Calculated properties

r2SCAN with hybrid band edges predicts that the a-AlPO4/GaN interface (remark: a learned potential made the glass) has a hole injection barrier of 1.83 eV.
r2SCAN+rVV10 gives Ba3ThN2Br (space group R3m) a bulk modulus of 43 GPa.
r2SCAN+rVV10 gives a film of rhombohedral RbLaS2(0001) on rhombohedral MnTiO3(0001) a work of separation per unit area of 0.530 J/m², a closest atomic contact across the interface of 2.51 angstrom and a potential step due to the interface dipole of -2.34 eV.
r2SCAN+rVV10 gives a film of hexagonal Si3N4(10-10) on rhombohedral Ba3As2O8(01-12) a work of separation per unit area of 1.82 J/m², a closest atomic contact across the interface of 1.68 angstrom and a potential step due to the interface dipole of 1.72 eV.
DFT-r2SCAN predicts that Ta4Ga2N (space group P4/mmm) has a shear modulus G of 66 GPa and a Young's modulus E of 179 GPa.
r2SCAN+rVV10 predicts that Fm-3m Ir2P(110) on Fm-3m CaS(100), fit 2 (remark: this method failed a lab check: work of separation) has a work of separation per unit area of 1.18 J/m².
r2SCAN+rVV10 with HSE06 band edges gives cubic AcH2(110) on δ-ZnCl2(010) (remark: this method failed a lab check: a barrier's change between two metals on one substrate) a φBn of 0.324 eV and a φBp of 5.24 eV.
DFT-PBEsol predicts that Sc2Ti13Re4Os2B18 (space group Cmmm) has a bulk modulus of 245 GPa.
r2SCAN+rVV10 with HSE06 band edges gives β-PbF2(111) on top of cubic GaAs(111)A, fit 3 an Ev(PbF2) - Ev(GaAs) of -3.99 eV and an Ec(PbF2) - Ec(GaAs) of 0.133 eV.
DFT-PBEsol gives Y3P (space group P63/mmc) a shear modulus G of 28 GPa and a Young's modulus E of 71 GPa.
r2SCAN+rVV10 predicts that a film of rock-salt MgO(100) on cubic PbSe(100) has a work of separation per unit area of 0.486 J/m², a closest atomic contact across the interface of 3.06 angstrom and a potential step due to the interface dipole of 0.0792 eV.
r2SCAN+rVV10 predicts that a film of fcc Cu(111) on monoclinic ZrO2(110) (remark: this method failed a lab check: work of separation) has a work of separation per unit area of 1.09 J/m².